Ca6As2PCl3 (C2/m) by r2SCAN+rVV10 => hole mass (along a) 1.5 m_e, hole mass (along b) 1.5 m_e, hole mass (normal to the ab plane) 3.3 m_e